Computed values

Al6PdZn in Pmmm, No. 47, neutral O_i defect, 32-atom simulation cell, with respect to the elemental phases | PBEsol | ΔE_f: -3.52 eV
cubic Laves phase Au2Pb, neutral V_Pb defect, 24-atom cell, Pb-rich growth conditions | PBEsol (remark: doubtful) | ΔE_f: 0.82 eV
silver in C2/m, No. 12, neutral V_Ag defect (site 2 of 2), 27-atom simulation cell, with respect to the elemental phases | LAK (remark: doubtful: it includes the strain energy of another functional's geometry) | ΔE_f: 0.22 eV
Ge2SSe in Pmn2_1, No. 31, neutral S_Se defect, 32-atom simulation cell, with respect to the elemental phases | rev-vdW-DF2 | ΔE_f: -0.31 eV
Zn3SSeTe in P3m1, neutral Zn vacancy (next to 4 Te), 36-atom cell, from the pure elements | PBE | ΔE_f: 1.42 eV
La5YO9 in Cm, neutral La vacancy (site 1 of 5), 45-atom cell, from the pure elements | r²SCAN | ΔE_f: 13.38 eV
S7SeSn3Ti in Cm, No. 8, neutral S_i defect, 24-atom simulation cell, with respect to the elemental phases | PBEsol | ΔE_f: 0.37 eV
A15 trimolybdenum silicide, neutral V_Si defect, 32-atom cell, Si-rich growth conditions | PET-MAD-S 1.6 (machine-learned potential) | ΔE_f: 4.04 eV
Ge9Si6Sn in P3m1, No. 156, neutral V_Si defect (site 5 of 6), 48-atom simulation cell, with respect to the elemental phases | rev-vdW-DF2 (remark: doubtful: it includes the strain energy of another functional's geometry) | ΔE_f: 2.75 eV
Cu2NiZn in P4/mmm, No. 123, neutral V_Cu defect, 32-atom simulation cell, with respect to the elemental phases | PBE | ΔE_f: 1.10 eV
beta-tin nitride, neutral V_Sn defect, 28-atom cell, N-rich growth conditions | PET-OMat-S (machine-learned potential) | ΔE_f: 8.56 eV
B1 tantalum carbide, neutral V_C defect, 32-atom cell, Ta-rich growth conditions | PBE | ΔE_f: -0.66 eV
RuCoAl2 in Fm-3m, neutral Al-on-Ru antisite, 32-atom cell, from the pure elements | r2SCAN+rVV10 (remark: doubtful: it includes the strain energy of another functional's geometry) | ΔE_f: 1.18 eV
GeSi in Pmma, No. 51, neutral Si_i defect, 32-atom cell, Si-rich growth conditions | vdW-DF (remark: doubtful: it includes the strain energy of another functional's geometry) | ΔE_f: 4.94 eV
MoSi8Ti3 in Imm2, No. 44, neutral Mo_Ti defect (site 2 of 2), 36-atom simulation cell, with respect to the elemental phases | r²SCAN (remark: doubtful: it includes the strain energy of another functional's geometry) | ΔE_f: 1.50 eV
cristobalite-type BPO4 in I-4, neutral B vacancy, 30-atom cell, from the pure elements | vdW-DF-cx (remark: doubtful: it includes the strain energy of another functional's geometry) | ΔE_f: 11.39 eV
Mo2S3Te in P3m1, No. 156, neutral V_S defect (site 2 of 3), 24-atom simulation cell, with respect to the elemental phases | PBEsol (remark: doubtful: it includes the strain energy of another functional's geometry) | ΔE_f: 3.41 eV
AsBr2RbSn2 in P-6m2, No. 187, neutral Rb_i defect, 24-atom simulation cell, with respect to the elemental phases | PBE | ΔE_f: -0.45 eV
alpha-cristobalite silica in P4_32_12, No. 96, neutral H_i defect, 24-atom cell, Si-rich growth conditions | PBEsol | ΔE_f: 2.40 eV
GeN4Si2 in Pm, No. 6, neutral V_Si defect (site 1 of 4), 28-atom simulation cell, with respect to the elemental phases | PBEsol (remark: doubtful: the run may have ended in a false, metastable or unconverged electronic or spin state) | ΔE_f: 11.87 eV
Co3Ge2SiTi3 in P3, No. 143, neutral V_Ge defect (next to 3 Co and 6 Ti), 27-atom simulation cell, with respect to the elemental phases | AM05 (remark: doubtful: it includes the strain energy of another functional's geometry) | ΔE_f: 3.33 eV
AuInO2 in R-3m, neutral Au-on-In antisite, 28-atom cell, from the pure elements | MACE-MPA-0 (machine-learned potential) | ΔE_f: 4.45 eV
IGZO in Imma, No. 74, neutral In_Ga defect, 28-atom simulation cell, with respect to the elemental phases | r2SCAN+D4 | ΔE_f: 0.90 eV
Al2As2GaP in P3m1, No. 156, neutral Li_i defect, 24-atom simulation cell, with respect to the elemental phases | PET-MAD-S 1.6 (machine-learned potential) | ΔE_f: -0.46 eV
GeO8Zr3 in I-42m, No. 121, neutral V_Zr defect (4-fold site), 24-atom simulation cell, with respect to the elemental phases | PBE | ΔE_f: 16.03 eV
Co2Fe2NiPt in P4mm, No. 99, neutral V_Ni defect, 24-atom simulation cell, with respect to the elemental phases | MACE-MPA-0 (machine-learned potential) | ΔE_f: 1.03 eV
TaNbN2 in P-6m2, neutral N vacancy, 48-atom cell, from the pure elements | PBE (remark: doubtful: it includes the strain energy of another functional's geometry) | ΔE_f: 2.62 eV
Ta2NbC3 in P-3m1, neutral C vacancy (next to 6 Ta), 24-atom cell, from the pure elements | optB88-vdW (remark: doubtful: it includes the strain energy of another functional's geometry) | ΔE_f: 1.07 eV
Ge3Si in P-1, No. 2, neutral Si_i defect, 32-atom cell, Ge-rich growth conditions | PBE | ΔE_f: 3.12 eV
SnGe3 in P-4m2, neutral Ge interstitial, 32-atom cell, Ge-rich | r²SCAN (remark: doubtful: it includes the strain energy of another functional's geometry) | ΔE_f: 3.46 eV
MoS2TaTe2 in P-6m2, No. 187, neutral O_i defect, 24-atom simulation cell, with respect to the elemental phases | PBE+D3(BJ) | ΔE_f: -0.55 eV
GeN8Si5 in I-4, No. 82, neutral V_N defect (next to 3 Si), 28-atom simulation cell, with respect to the elemental phases | PBEsol+D3 (remark: doubtful: it includes the strain energy of another functional's geometry) | ΔE_f: 5.69 eV